bare Ir(111), Cl atom (bonded to 3 Ir of the surface) of reacted SiMe3Cl (split into C3H9Si (on Ir) and Cl (on Ir)), coverage 0.98 per nm² by PBEsol ΔSCF on r²SCAN+rVV10 geometries (remark: its lab check passed, but had no case like this; other products may be lower) -> Cl 2p3/2 BE (vs. E_F, one-point calibration to experiment) 198.91 eV
SiO2 (amorphous, dried, strained and exposed Si, free OH: 1.4/nm²), Cl atom (in Cl4MoO; bonded to Mo; accepting an H bond from O; one of 4 alike) of reacted MoOCl4 (inserted into a surface Si-O bond), coverage = 0.69/nm2 by r²SCAN ΔSCF on r²SCAN+rVV10 geometries (remark: its lab check passed, but had no case like this; one small patch, and a learned potential made the glass; the surface is metastable, as it has a lower form; other products may be lower) -> Cl 2p3/2 binding energy (referenced to the vacuum level of the adsorbate-free surface, calibrated to one measured line) 204.58 eV
pristine molybdenum (110) substrate, Cl atom (in BCl2; bonded to B, and to 2 Mo of the surface) of the adsorbed product of the step BCl3 → BCl2* + Cl*, coverage = 0.89/nm2 by RPBE ΔSCF on r²SCAN+rVV10 geometries (remark: its lab check passed, but had no case like this; the product may have lower forms) -> Cl 2p3/2 BE (vs. E_F, one-point calibration to experiment) 199.91 eV
(2×2)-O_hcp/Ru(0001) at θ_O = 0.25, Cl atom (bonded to Si, and to Ru of the surface) of intact adsorbed SiCl2, coverage = 0.99/nm2 by r²SCAN ΔSCF on r²SCAN+rVV10 geometries (remark: its lab check passed, but had no case like this; a bond of the surface opens) -> Cl 2p3/2 BE (vs. E_F, one-point calibration to experiment) 198.77 eV
am-Al2O3 with a surface OH concentration of 7.2 per nm², Cl atom (bonded to B; accepting an H bond from O; one of 3 alike) of intact adsorbed BCl3, coverage = 0.90/nm2 by HSE06 ΔSCF on r²SCAN+rVV10 geometries (remark: its lab check passed, but had no case like this; one small patch, and a learned potential made the glass; the surface is metastable, as it has a lower form; a bond of the surface opens) -> Cl 2p3/2 binding energy (referenced to the vacuum level of the adsorbate-free surface, calibrated to one measured line) 204.18 eV
clean m-HfO2(-111), Cl atom (bonded to Al, and to Hf of the surface) of intact adsorbed AlMe2Cl, coverage = 0.76/nm2 by HSE06 ΔSCF on r²SCAN+rVV10 geometries (remark: its lab check passed, but had no case like this) -> Cl 2p3/2 binding energy (referenced to the vacuum level of the adsorbate-free surface, calibrated to one measured line) 204.29 eV